Simulation summary

Calculations on a free-standing (011) film of 5 cation layers cut from polar orthorhombic (Pmn21) HfO2 (indexed on a 3.4 × 5.1 × 3.8 Å cell, in-plane lattice relaxed, with areas as cut, bare, faces named by its polarization as cut) with r²SCAN+rVV10 (remark: not checked against measurements; the film left that phase as it relaxed, and what it became depends on the search) yield an average M–O_2c bond length on the negative polar face of 1.97 Å, an average Bader charge of O bonded to 2 cations at the negative polar face of -1.21 e, an average M–O_3c bond length on the negative polar face of 2.12 Å, an average Bader charge of O bonded to 3 cations at the negative polar face of -1.32 e, an average M–O_4c bond length on the negative polar face of 2.17 Å and an average Bader charge of O bonded to 4 cations at the negative polar face of -1.35 e.

With r²SCAN+rVV10, we obtain for a substrate-free ZrO2 film with a thickness of 6 cation layers, cut parallel to the (101) plane of the polar Pca21 crystal (spontaneous polarization along c, (1×2) supercell, 1 O²⁻/74 Å² shifted from the − face to the + face) (remark: not checked against measurements) an average M–O_2c bond length on the negative polar face of 2.03 Å, an average Bader charge of O bonded to 2 cations at the negative polar face of -1.28 e, an average M–O_3c bond length on the negative polar face of 2.14 Å and an average Bader charge of O bonded to 3 cations at the negative polar face of -1.32 e.

Calculations on a free-standing (-101) film of 8 cation layers cut from monoclinic (P21/c) Hf0.5Zr0.5O2 (Hf and Zr in alternate planes, 2×1 cell, bare) with r²SCAN+rVV10 (remark: not checked against measurements) yield an average metal–oxygen bond distance for surface O bonded to 2 cations of 2.00 Å, an average Bader charge of surface O_2c of -1.29 e, an average metal–oxygen bond distance for surface O bonded to 3 cations of 2.10 Å and an average Bader charge of surface O_3c of -1.30 e.